Q: What does B3LYP-D4/C-PCM give for the first transition state in the aqueous cleavage of the Si-H bond of Si-H at a corner of a ten-atom cage cut from silicon and capped with H, as on a (111) face (a cluster model of silicon) by water (helped by NH3) (3 further explicit waters, etchant at 1 mol/L, associative path; at this point: Si-O forms and H transfer)?
A: The Si-H distance (bond to the leaving group) is 1.487 Å, the magnitude of the imaginary frequency is 152 cm-1, the Si-O distance (forming bond) is 2.380 Å and the angle between the forming bond and the bond to the leaving group is 79 degrees.

Task: estimate the HSE06 ΔSCF on r²SCAN+rVV10 geometries result for a surface O atom (bonded to H and Zr, and to Hf of the adsorbate; 0.2 Å above the adsorbate-free surface's top heavy atom) beside intact adsorbed Hf(NMe2)4 on hydroxylated monoclinic ZrO2(-111), with 4.5 bridging OH per nm² (coverage 0.75 per nm²) (remark: its lab check passed, but had no case like this; a bond of the surface opens).
Answer: core-level O 1s binding energy (from the vacuum level of the adsorbate-free surface, calibrated to one measured line) 536.33 eV and core-level O 1s binding-energy shift (relative to the substrate's own line) 1.70 eV